formula	space group	case	theory	remark	near-Fermi-level density of states (DOS, window half-width ≈ 0.4 eV) [states/eV per atom]
Pd$_{3}$Pt$_{5}$Si$_{2}$Ge$_{6}$	Pm, No. 6	-	hybrid DFT (HSE06)	-	0.227
NbPtCu$_{4}$	F$\bar{4}$3m, No. 216	neutral Va$_{Cu}$, supercell of 24 atoms	hybrid DFT (HSE06)	doubtful: the average over energy may be far from the value at the Fermi level itself, and can even change the other way	0.331
SrCu$_{2}$O$_{3}$	Cmmm, No. 65	Sb$_{Cu}$, 1 out of 12	hybrid DFT (HSE06)	-	0.223
V$_{2}$MoFe	P4/mmm, No. 123	neutral Mo$_{V}$, supercell of 32 atoms	hybrid DFT (HSE06)	-	0.412